Simulation summary

IGZO in P2/m, F_{O}–W_{In} pair, chemically ordered alloy
functional: HSE06
complex binding energy (> 0 is attractive) for Fermi energy at the conduction band edge: -0.37 eV
complex binding energy (> 0 is attractive) for neutral pair from neutral constituents: -0.37 eV

wurtzite aluminum nitride in P6_3mc, Ca_{Al}–V_{Al} pair
functional: HSE06
remark: Ca_Al–v_Al(+1) can rearrange into a lower defect; the host may rearrange around Ca_Al–v_Al(+1); Ca_Al–v_Al can rearrange into a lower defect; v_Al can rearrange into a lower defect
complex binding energy (> 0 is attractive) for (Ca_{Al}-V_{Al})^+1 formed from Ca_{Al}^0 + V_{Al}^+1: 1.84 eV

C-type scandium oxide, Mg_{Sc}–V_{O} pair
functional: PBE0
complex binding energy (> 0 is attractive) for (Mg_{Sc}-V_{O})^+1 formed from Mg_{Sc}^-1 + V_{O}^+2: 0.98 eV
complex binding energy (> 0 is attractive) for (Mg_{Sc}-V_{O})^0 formed from Mg_{Sc}^-1 + V_{O}^+1: 0.50 eV
complex binding energy (> 0 is attractive) for (Mg_{Sc}-V_{O})^-1 formed from Mg_{Sc}^-1 + V_{O}^0: 0.06 eV

zinc-blende boron nitride, Mg_{B}–O_{N} pair
functional: HSE06
complex binding energy (> 0 is attractive) for (Mg_{B}-O_{N})^0 formed from Mg_{B}^-1 + O_{N}^+1: 1.94 eV

c-silicon, Sn_{Si}–Cu_{i} pair
functional: HSE06
complex binding energy (> 0 is attractive) for Fermi energy at the valence band edge: 0.06 eV
complex binding energy (> 0 is attractive) for Fermi energy at mid-gap: 0.06 eV
complex binding energy (> 0 is attractive) for Fermi energy at the conduction band edge: 0.03 eV
complex binding energy (> 0 is attractive) for neutral pair from neutral constituents: 0.03 eV

monoclinic hafnium oxide, Y_{Hf}–H_{i} pair
functional: HSE06
complex binding energy (> 0 is attractive) for (Y_{Hf}-H_{i})^+1 formed from Y_{Hf}^0 + H_{i}^+1: 0.20 eV
complex binding energy (> 0 is attractive) for (Y_{Hf}-H_{i})^0 formed from Y_{Hf}^-1 + H_{i}^+1: 0.40 eV
complex binding energy (> 0 is attractive) for (Y_{Hf}-H_{i})^-2 formed from Y_{Hf}^-1 + H_{i}^-1: -0.08 eV

bixbyite indium oxide in Ia-3, Hf_{In}–V_{O} pair
functional: PBE0
complex binding energy (> 0 is attractive) for (Hf_{In}-V_{O})^+3 formed from Hf_{In}^+1 + V_{O}^+2: -1.02 eV
complex binding energy (> 0 is attractive) for (Hf_{In}-V_{O})^+2 formed from Hf_{In}^+1 + V_{O}^+1: -0.82 eV

beta-gallium oxide, Li_{Ga}–N_{O} pair
functional: HSE06
remark: Li_Ga–N_O(+5) has rearranged away from the named sites; the host may rearrange around Li_Ga–N_O(+5); Li_Ga–N_O(+5) may not be converged
complex binding energy (> 0 is attractive) for Fermi level at the host's own trapped hole's level: 3.85 eV

hafnon (hafnium silicate), Si_{Hf}–V_{Hf} pair
functional: r2SCAN
remark: Si_Hf–v_Hf(-4) may not be converged; v_Hf(-4) may not be converged
complex binding energy (> 0 is attractive) for (Si_{Hf}-V_{Hf})^-4 formed from Si_{Hf}^0 + V_{Hf}^-4: 3.18 eV

wurtzite ZnO in P63mc, Cl on O's site next to N on O's site
functional: HSE06
remark: the host may rearrange around N_O(+3)
complex binding energy (> 0 is attractive) for Fermi energy at the valence band edge: -1.32 eV

rutile tin dioxide in P4_2/mnm, Sb_{Sn}–V_{Sn} pair
functional: PBE0
remark: the host may rearrange around Sb_Sn–v_Sn(0); Sb_Sn–v_Sn can rearrange into a lower defect; the host may rearrange around v_Sn(-1); v_Sn can rearrange into a lower defect
complex binding energy (> 0 is attractive) for (Sb_{Sn}-V_{Sn})^0 formed from Sb_{Sn}^+1 + V_{Sn}^-1: 1.12 eV

sapphire (alumina), F_{O}–Hf_{Al} pair
functional: r2SCAN
remark: some electrons of F_O–Hf_Al(-3) may be the host's own; some electrons of Hf_Al(-2) may be the host's own
complex binding energy (> 0 is attractive) for (F_{O}-Hf_{Al})^-3 formed from F_{O}^-1 + Hf_{Al}^-2: 2.75 eV

2H-WSe2 in P63/mmc, vacancy of Se next to a vacancy of W
functional: HSE06
complex binding energy (> 0 is attractive) for (V_{Se}-V_{W})^0 formed from V_{Se}^0 + V_{W}^0: 2.21 eV

wurtzite GaN in P63mc, Be on Ga's site next to Si on Ga's site
functional: HSE06
complex binding energy (> 0 is attractive) for (Be_{Ga}-Si_{Ga})^0 formed from Be_{Ga}^-1 + Si_{Ga}^+1: 0.48 eV

ordered Hf0.5Zr0.5O2 in Pc, Si_{Hf}–V_{Zr} pair, chemically ordered alloy
functional: PBE0
remark: the host may rearrange around Si_Hf–v_Zr(-1); Si_Hf–v_Zr can rearrange into a lower defect; the host may rearrange around v_Zr(-1); v_Zr can rearrange into a lower defect
complex binding energy (> 0 is attractive) for (Si_{Hf}-V_{Zr})^-1 formed from Si_{Hf}^0 + V_{Zr}^-1: 0.95 eV

zinc-blende Si0.5Ge0.5, C_{Si}–V_{Si} pair, chemically ordered alloy
functional: HSE06
remark: C_Si–v_Si(-2) can rearrange into a lower defect; C_Si–v_Si can rearrange into a lower defect; C_Si(0) can rearrange into a lower defect
complex binding energy (> 0 is attractive) for (C_{Si}-V_{Si})^-2 formed from C_{Si}^0 + V_{Si}^-2: 0.23 eV